Calculated properties

When Al-doped t-Hf₀.₅Zr₀.₅O₂ (P42/nmc) with 6.25% cation substitution, 1.56% charge-compensating and 3.12% uncompensated O vacancies per O site (stress-free, Hf₁₅Zr₁₅Al₂O₆₁ SQS supercell, one configuration) is calculated with DFT (r2SCAN) (remark: the same calculation in r2SCAN+rVV10 missed its lab check; the tetragonal cell is distorted, and is tetragonal only on average; the cell is held, and may deform if free; functionals disagree widely; the atoms moved further after the cell was relaxed, which leaves some stress), the mean static permittivity (at fixed strain) is 53.1, the lowest principal static permittivity (at fixed strain) is 19.1, the middle principal static permittivity (at fixed strain) is 62.8 and the highest principal static permittivity (at fixed strain) is 77.3.
When the aqueous species VO(C₆H₅O₂)(OH)(H₂O)₂⁺ (distorted octahedral, singlet, ligand bound by 1 phenolic O and 1 phenolic OH, protonated at coordinated phenolic O; ligand, in any protonation state: catecholate) is calculated with B3LYP-D4/C-PCM with no outer waters, the O-H bond length of the most positive H is 0.973 Å, the zero-point energy is 437.6 kJ/mol and the coordination number of V is 6.